Computed values

With MACE-MPA-0 (machine-learned potential), we obtain for the Ca2LaSbO6(001) surface (No. 14) (thickness t = 4.1 Å) a γ_surf of 1.38 J/m2.

Calculations on the (101) face of Zr-Ru-Cu compound Zr5Ru4Cu (No. 123) (thickness t = 12.6 Å) with PBEsol yield a γ_surf of 2.63 J/m2.

Calculations on the HCdOF(010) surface (No. 31) (thickness t = 11.0 Å) with r2SCAN+rVV10 yield a γ_surf of 0.58 J/m2.

Calculations on the (110) surface of Cs2RbScF6 (Fm-3m) (13.2 Å film) with vdW-DF2 (remark: doubtful: it includes the strain energy of another functional's geometry) yield a γ_surf of 0.38 J/m2.

With LDA, we obtain for the (100) face of Ca-Mg-Al compound Ca3Mg2Al7 (No. 12) (thickness t = 9.2 Å) (remark: doubtful: it includes the strain energy of another functional's geometry) a γ_surf of 0.96 J/m2.

With r2SCAN, we obtain for the (101) face of Ni-Au-Sn compound NiAuSn4 (No. 123) (thickness t = 14.9 Å) a γ_surf of 0.48 J/m2.

Calculations on the (110) face of Au-Cu compound AuCu3 (No. 47) (thickness t = 6.4 Å) with EAM (force field) yield a γ_surf of 1.33 J/m2.

Calculations on the (010) surface of orthorhombic Cu2GeSe3 (Imm2) (17.5 Å film) with r2SCAN+D3(BJ) (remark: doubtful: it includes the strain energy of another functional's geometry) yield a γ_surf of 0.49 J/m2.

With PET-OMat-S (machine-learned potential), we obtain for the (001) face of Au-Cu-Al compound AuCu3Al2 (No. 141) (thickness t = 17.2 Å) a γ_surf of 1.52 J/m2.

Calculations on the (111) face of Mg2Sc6N (magnesium scandium nitride) (No. 225) (thickness t = 20.9 Å) with GAM (remark: doubtful: it includes the strain energy of another functional's geometry) yield a γ_surf of 1.55 J/m2.

With HSE06, we obtain for the (110) face of Rh-Ni-Cu-Ga compound RhNiCuGa (No. 216) (thickness t = 8.2 Å) (remark: doubtful: it includes the strain energy of another functional's geometry) a γ_surf of 1.80 J/m2.

Calculations on the (001) face of IrPtGe2 (iridium platinum germanide) (No. 11) (thickness t = 12.4 Å) with PBEsol yield a γ_surf of 1.68 J/m2.

With PET-OMat-S (machine-learned potential), we obtain for the (110) face of Mg-Rh-Ni compound Mg4RhNi (No. 123) (thickness t = 11.0 Å) a γ_surf of 1.16 J/m2.

Calculations on the (100) face of Co-Cu-Al compound CoCu4Al5 (No. 12) (thickness t = 20.0 Å) with PBEsol yield a γ_surf of 1.85 J/m2.

Calculations on the (100) face of Ag2CuSnTe4 (silver copper tin telluride) (No. 121) (thickness t = 6.1 Å) with HISS (remark: doubtful: it includes the strain energy of another functional's geometry) yield a γ_surf of 0.54 J/m2.

Calculations on the (11-20) face of Cs-Rb-Hg-Bi compound Cs2Rb2HgBi2 (No. 166) (thickness t = 9.5 Å) with SevenNet-0 (machine-learned potential) yield a γ_surf of 0.13 J/m2.

Calculations on the MgCdSSe(110) surface (No. 123) (thickness t = 10.9 Å) with PBEsol yield a γ_surf of 0.30 J/m2.

With AM05, we obtain for the (100) face of Na2HgSnSe4 (sodium mercury tin selenide) (No. 82) (thickness t = 16.8 Å) (remark: doubtful: it includes the strain energy of another functional's geometry) a γ_surf of 0.21 J/m2.

With optPBE-vdW, we obtain for the (10-10) surface of LaCoZn (P-62m) (6.1 Å film) (remark: doubtful: it includes the strain energy of another functional's geometry) a γ_surf of 1.21 J/m2.

Calculations on the L10 VPt(110) surface (thickness t = 5.7 Å) with HSE06 (remark: doubtful: it includes the strain energy of another functional's geometry) yield a γ_surf of 2.93 J/m2.

Calculations on the (110) face of Pd-Ag-Zn compound Pd5Ag4Zn (No. 123) (thickness t = 8.0 Å) with PET-OMAD-S (machine-learned potential) yield a γ_surf of 1.42 J/m2.

Calculations on the (11-20) face of Mg-Zn-Ga compound MgZnGa (No. 187) (thickness t = 8.7 Å) with r2SCAN+D3(BJ) yield a γ_surf of 1.10 J/m2.

With PET-OMat-S (machine-learned potential), we obtain for the (110) surface of Fe5Pt4Pd (P4/mmm) (7.6 Å film) a γ_surf of 2.13 J/m2.

With r2SCAN+D3(BJ), we obtain for the (110) face of Sc-Ti-Ir compound Sc4TiIr5 (No. 123) (thickness t = 8.7 Å) a γ_surf of 2.45 J/m2.

Calculations on the (11-20) surface of LaYAsSb (R3m) (8.6 Å film) with HSE12s (remark: doubtful: it includes the strain energy of another functional's geometry) yield a γ_surf of 1.10 J/m2.

With PET-OMat-S (machine-learned potential), we obtain for the (110) face of Mn2FeGe (manganese iron germanide) (No. 216) (thickness t = 8.0 Å) a γ_surf of 1.93 J/m2.

With r2SCAN, we obtain for the Ta4InSe4S4(001) surface (No. 216) (thickness t = 15.6 Å) a γ_surf of 0.28 J/m2.

Calculations on the (010) face of Pt-Au-Cu compound Pt6AuCu5 (No. 71) (thickness t = 10.9 Å) with HSE06 (remark: doubtful: it includes the strain energy of another functional's geometry) yield a γ_surf of 1.93 J/m2.

With HISS, we obtain for the (101) face of Nb-Pd compound Nb3Pd2 (No. 139) (thickness t = 5.5 Å) (remark: doubtful: it includes the strain energy of another functional's geometry) a γ_surf of 2.35 J/m2.

With HSE12s, we obtain for the (11-20) face of CdHgS2 (cadmium mercury sulfide) (No. 156) (thickness t = 8.3 Å) (remark: doubtful: it includes the strain energy of another functional's geometry) a γ_surf of 0.29 J/m2.

Calculations on the (110) face of Cd2ZnSe3 (cadmium zinc selenide) (No. 36) (thickness t = 12.3 Å) with GAM (remark: doubtful: it includes the strain energy of another functional's geometry) yield a γ_surf of 0.23 J/m2.

Calculations on the (100) face of CsCo2P2 (cesium cobalt phosphide) (No. 139) (thickness t = 5.5 Å) with HSE06 (remark: doubtful: it includes the strain energy of another functional's geometry) yield a γ_surf of 1.07 J/m2.